DFT results

* Sr5AgO6 (C2/m), neutral Sr interstitial, 36-atom cell, from the pure elements: DFT (PBEsol) (remark: doubtful: a label or description may not fit the structure that was computed) ΔEf -2.9 eV
* Sr4Sb2N, (100) film, about 10 Å thick (on the ordered crystal's own axes): HSE06 hybrid DFT calculated E_gap 0.0 eV
* TiHf2N (Immm, orthorhombic): r2SCAN+D3(BJ)-ATM mean density of states in a window of roughly ±0.2 eV centred on EF 0.494 states/eV per atom, Fermi-surface average of vF 3.769 10⁵ m/s
* monoclinic NaSbS2 (C2/c), (001) surface, 11.3 Å film: HSE06 hybrid DFT mean nearest-neighbour (NN) spacing 2.531 Å, z_max − z_min of the slab's atomic positions 8.718 Å, closest atom–atom distance 2.356 Å
* Ag5Se2S(100) slab (Imm2, orthorhombic), slab thickness = 8.8 Å: DFT (PBEsol) (remark: doubtful: the cells may differ in a second way, such as a distortion that only some of them made, so their differences needn't come from the stated change) surface formation energy 0.3 J m-2
* NbBa2Li3N4(001) slab (C2/c, monoclinic), slab thickness = 19.1 Å: HISS+SOC electron affinity 1.0 eV
* TiMo6CrN8 (P-1), neutral Mo vacancy (site 1 of 3), 32-atom cell: r2SCAN meta-GGA average displacement of first-nearest-neighbor atoms away from the defect site 0.054 Å, maximum displacement of a host atom from its unrelaxed position 0.281 Å
* Zr3HfSe8 (R-3m, rhombohedral), neutral hafnium antisite on the zirconium site, pure-element reservoirs, 24-atom supercell: HSE06+D3(BJ) (remark: doubtful: it includes the strain energy of another functional's geometry) ΔEf 0.0 eV
* In4AlSb5 (I-4), neutral In interstitial, 40-atom cell: rVV10 calculated occupied-unoccupied gap 0.000 eV
* triclinic CuWO4 (P-1), (110) surface, 6.9 Å film: HSE06 hybrid DFT (remark: not the ground state) electron affinity 5.1 eV
* NbPtPd4 (Cmmm): r2SCAN meta-GGA ΔHf -0.4 eV per atom
* CoAu8 (I4/mmm): EAM (force field) (remark: not the ground state) c44 50.00 GPa, Poisson's ratio (Hill) 0.410, longitudinal sound velocity vl (polycrystalline) 3.435 km/s, isotropic aggregate VS 1.342 km/s, elastic-constant Debye temperature TD 178.6 K